DFT results

K₂BaBe₂H₈ (R3̄m, rhombohedral); r²SCAN shifted to the HSE06 gap; refractive index at long wavelengths: 1.74; electronic permittivity: 3.01; refractive index at 589 nm: 1.77; birefringence at long wavelengths: 0.010; birefringence at 589 nm: 0.013; Abbe number: 27
EuB₂S₄ (P2₁/c, monoclinic); r²SCAN shifted to the HSE06 gap; refractive index at long wavelengths: 2.22; electronic permittivity: 4.95; refractive index at 589 nm: 2.31; birefringence at long wavelengths: 0.043; birefringence at 589 nm: 0.048; Abbe number: 17
Tutton salt Cs₂Co(SO₄)₂·6H₂O; r²SCAN+U shifted to the HSE06 gap; refractive index at long wavelengths: 1.53; electronic permittivity: 2.34; refractive index at 589 nm: 1.54; birefringence at long wavelengths: 0.011; birefringence at 589 nm: 0.011; Abbe number: 77 [observed: refractive index = 1.5132 (at 589 nm, greatest principal value, 298 K), size of the birefringence = 0.0075 (monoclinic Tutton's salt, single crystal, at 589 nm)]
ordered Rb₀.₅Na₁.₅S (C2/m, monoclinic); r²SCAN+rVV10 shifted to the HSE06 gap; refractive index at long wavelengths: 1.89; electronic permittivity: 3.57; refractive index at 589 nm: 1.98; birefringence at long wavelengths: 0.022; birefringence at 589 nm: 0.025; Abbe number: 12
YSc₃O₆ (P2₁/m, monoclinic); r²SCAN shifted to the HSE06 gap; refractive index at long wavelengths: 2.04; electronic permittivity: 4.17; refractive index at 589 nm: 2.08; birefringence at long wavelengths: 0.067; birefringence at 589 nm: 0.071; Abbe number: 39
V3O7(OH) (P21/m); r²SCAN+rVV10 shifted to the HSE06 gap; refractive index at long wavelengths: 2.27; electronic permittivity: 5.13; refractive index at 589 nm: 2.37; birefringence at long wavelengths: 0.204; birefringence at 589 nm: 0.241; Abbe number: 15
SrICl (P21/m); r²SCAN shifted to the HSE06 gap with spin–orbit coupling; refractive index at long wavelengths: 1.81; electronic permittivity: 3.28; refractive index at 589 nm: 1.85; birefringence at long wavelengths: 0.033; birefringence at 589 nm: 0.040; Abbe number: 29
NbBr₃ (P1̄, triclinic); r²SCAN+rVV10 shifted to the HSE06 gap; refractive index at long wavelengths: 2.56; electronic permittivity: 6.54; refractive index at 589 nm: 2.78; birefringence at long wavelengths: 0.536; birefringence at 589 nm: 1.429; onset of direct absorption at 1 per μm: 1.21 eV